Calculated properties

MnAu5Zn6 (space group Immm); r2SCAN meta-GGA; Mn spin moment magnitude (with SOC) 4.06 Bohr magnetons; net spin moment with SOC 4.11 μB per formula unit